Computed values

With r²SCAN+U, we obtain for MgTi3V9O16 (magnesium titanium vanadium oxide) (space group R-3m) a rigidity modulus of 78 GPa and a Young's modulus of 201 GPa. With r²SCAN+rVV10, we obtain for Cr2Se2S (space group C2/c) a rigidity modulus of 55 GPa and a Young's modulus of 139 GPa. With r²SCAN+rVV10, we obtain for Mn2HSBr (space group I4mm) a rigidity modulus of 13 GPa and a Young's modulus of 35 GPa. Calculations on Cu2AuSn (space group Pmmn) with DFT (r2SCAN) yield a rigidity modulus of 29 GPa and a Young's modulus of 79 GPa. With r²SCAN+rVV10, we obtain for Cd2SnAs2 (cadmium tin arsenide) (space group P-3m1) a rigidity modulus of 31 GPa and a Young's modulus of 79 GPa. With DFT (r2SCAN), we obtain for Co4GeSi (space group P3m1) a rigidity modulus of 76 GPa and a Young's modulus of 202 GPa. With r²SCAN+rVV10, we obtain for In2GeSe (space group I-42d) a rigidity modulus of 22 GPa and a Young's modulus of 57 GPa. Calculations on LiFeSe2 (space group I-42d) with r²SCAN+rVV10 yield a rigidity modulus of 13 GPa and a Young's modulus of 35 GPa. Calculations on NaLaAu2As2 (sodium lanthanum gold arsenide) (space group Pnnm) with r²SCAN+rVV10 yield a rigidity modulus of 35 GPa and a Young's modulus of 91 GPa. Calculations on V5O8 (vanadium oxide) (space group Pbca) with r²SCAN+U yield a rigidity modulus of 101 GPa and a Young's modulus of 262 GPa. With DFT (r2SCAN), we obtain for intermetallic Nb2Mn3Zn (space group P63/mmc) a rigidity modulus of 84 GPa and a Young's modulus of 201 GPa. Calculations on ZnCr2TiN2 (zinc chromium titanium nitride) (space group P63/mmc) with DFT (r2SCAN) yield a rigidity modulus of 119 GPa and a Young's modulus of 287 GPa.